First-principles data

compound & space group & case & functional & remark & result \\
\hline
hexagonal-diamond Ge & - & ε_[11$\bar{2}$0] = +0.8%, uniaxial & PET-OMat-S (machine-learned potential) & - & energy relative to the unstrained cell 0.420 meV/atom; uniaxial stress, positive in tension 0.736 GPa \\
ScInAl2N4 & I-4 & +1.2% uniaxial strain along [001] & PET-OMAD-S (machine-learned potential) & - & energy relative to the unstrained cell 0.591 meV/atom; uniaxial stress, positive in tension 1.267 GPa \\
MnFePt & Fmm2, orthorhombic & ε_[001] = -3%, uniaxial & GGA-PBE & doubtful & energy relative to the unstrained cell 5.526 meV/atom \\
TiTa & Cmmm, orthorhombic & ε_[100] = +1.5%, uniaxial & MACE-MPA-0 (machine-learned potential) & - & energy relative to the unstrained cell -0.080 meV/atom; uniaxial stress, positive in tension -0.105 GPa \\
W$_{2}$Se$_{3}$S & Cm, monoclinic & biaxially strained by +1.6% in the (001) plane & r2SCAN+D3(BJ) & - & energy relative to the unstrained cell 7.683 meV/atom; mean in-plane stress, positive in tension 3.837 GPa \\
SiO$_{2}$ & C2, monoclinic & +3.6% shear deformation between [100] and [010] & non-SCC DFTB (tight binding) & - & energy relative to the unstrained cell 0.557 meV/atom; shear stress 0.394 GPa \\
SiC & P3m1 & -2.4% biaxial strain in the (10-10) plane & GGA-PBEsol & - & energy relative to the unstrained cell 21.67 meV/atom; mean in-plane stress, positive in tension -14.22 GPa \\
Ba$_{3}$ZrTi$_{2}$O$_{9}$ & P4/mmm, tetragonal & +4.5% shear deformation between [110] and [001] & GGA-PBEsol & - & energy relative to the unstrained cell 8.948 meV/atom; shear stress 4.798 GPa \\